Calculated properties

Formula  Case  Theory  Lowest optical phonon at the zone centre (negative if imaginary) [cm⁻¹]
D022 Al3V  +0.5% biaxial strain parallel to (110)  GGA-PBEsol  217.3